Simulation summary

1. Cu2Mo2O5 [P2_1/c, #14]: DFT-r2SCAN (remark: the magnetic order is undecided) net spin moment 0.04 μ_B/atom
2. Li5AsO [Pnma]: r²SCAN+rVV10 net spin moment 0.00 μ_B/atom
3. Fe2Ge [Pbcm, #57]: DFT-r2SCAN net spin moment 1.66 μ_B/atom
4. Cr2InNi [Cmm2, #35]: DFT-r2SCAN net spin moment 0.00 μ_B/atom